Simulation summary

crystal & space group & case & method & remark & result & experiment \\
\hline
monoclinic Ag$_2$Al$_2$TeSe$_3$ & C2, no. 5 & - & r2SCAN+rVV10 & - & r.m.s. amplitude of vibration of silver parallel to the a axis at 298 K 0.183 Å; u$_{rms}$(Ag) along b at 298 K 0.187 Å; root mean square atomic displacement (Ag, ∥ c, 298 K) 0.173 Å; r.m.s. amplitude of vibration of aluminum parallel to the a axis at 298 K 0.112 Å; u$_{rms}$(Al) along b at 298 K 0.114 Å; root mean square atomic displacement (Al, ∥ c, 298 K) 0.115 Å & - \\
half-Heusler LiAlGe & - & Vac$_{Ge}$ & hybrid DFT (HSE06) & further charges may be stable & ε(0/+) − E$_v$ 0.15 eV; E$_c$ − ε(0/+) 0.27 eV & - \\
Sr2AlNbO6 & Fm-3m & W on Nb's site & r2SCAN with HSE06 band edges & further charges may be stable & zero-phonon energy for hole capture at a centre of charge 0 3.78 eV & - \\
triclinic C$_8$H$_{10}$FeO$_4$ & P$\bar{1}$, no. 2 & - & hybrid DFT (HSE06) & - & theoretical smallest valence-to-conduction band separation at the same k-point 3.02 eV & - \\
tetragonal aluminum tantalate & I4$_1$md, no. 109 & W$_{Ta}$ & hybrid DFT (HSE06) & - & ε(-/0) − E$_v$ 3.71 eV; E$_c$ − ε(-/0) 0.56 eV & - \\
tetragonal Ca$_3$Al$_2$ & P4$_2$/mnm, no. 136 & - & DFT (r2SCAN) & - & total density of states (TDOS) at E$_F$ 0.53 per eV per atom; bare Sommerfeld coefficient 6.30 mJ/(mol K²) & Ca3Al2 (amorphous): Sommerfeld coefficient = 2.01 ×10⁻⁴ k_B/K per atom (low-temperature specific heat) \\
Cs3AlGe2O7 & C2/c & holes & r2SCAN + SOC & The holes are so heavy that they may hop rather than move in bands, which the calculation assumes & maximum PF/τ at 600 K 3.9 ×10¹⁰ W/(m K² s); maximum PF/τ at 900 K 3.8 ×10¹⁰ W/(m K² s) & - \\
NbAs(001) covered by NbRu(101) & - & - & r2SCAN+rVV10 & the work of separation and contact potential missed their lab checks & interface separation energy 2.84 J m-2; work function difference (NbRu minus NbAs) 0.04 eV & - \\
orthorhombic Pd$_2$PtTe$_2$ & Ibam, no. 72 & - & DFT (r2SCAN) & - & (V$_{xx}$ − V$_{yy}$)/V$_{zz}$ at the Te site 0.01 & - \\
tetragonal Li$_2$EuGeS$_4$ & I$\bar{4}$2m, no. 121 & - & r2SCAN+U & - & AFM ordering temperature (T$_N$) 4.5 K; T$_{MFA}$ 6.0 K; paramagnetic Curie temperature θ$_p$ -6.8 K; magnon bandwidth 0.47 meV; maximum magnon velocity v$_{max}$ 0.27 km/s & - \\
tetragonal Ti$_2$VNi & P4/mmm, no. 123 & - & r2SCAN + SOC & - & orbital moment of Ni for c-axis magnetisation 0.007 Bohr magnetons; orbital magnetic moment of nickel with spins along the a axis 0.010 Bohr magnetons & - \\
MnPd4Zn & C2/m & - & r2SCAN + SOC & - & magnetocrystalline anisotropy constant 0.079 MJ/m³ & - \\
gamma-indium(III) selenide & P6$_1$, no. 169 & conduction-band electrons & HSE06 + SOC & - & S (900 K, doping 1e+18 cm⁻³) -405 μV K⁻¹; S (900 K, doping 1e+19 cm⁻³) -216 μV K⁻¹; S (900 K, doping 1e+20 cm⁻³) -83 μV K⁻¹ & - \\
PtAu3Zn8 & Fmmm & - & DFT (r2SCAN) & - & electric field gradient (EFG) V$_{zz}$ at platinum nuclei 18.2 ×10²¹ V/m²; (V$_{xx}$ − V$_{yy}$)/V$_{zz}$ at the Pt site 0.22 & - \\
tetragonal PbY$_2$O$_2$ & I4/mmm, no. 139 & - & DFT (r2SCAN) & - & visible light transmission (VLT) through a 10 nm film 82 % & - \\
monoclinic V$_2$NiPd$_8$ & C2/m, no. 12 & - & r2SCAN + SOC & - & orbital magnetic moment of vanadium with spins along [−0.24 0 1] 0.025 Bohr magnetons; orbital magnetic moment of nickel with spins along [−0.24 0 1] 0.066 Bohr magnetons; orbital magnetic moment of vanadium with spins along [0.62 0 1] 0.014 Bohr magnetons; orbital magnetic moment of nickel with spins along [0.62 0 1] 0.082 Bohr magnetons & - \\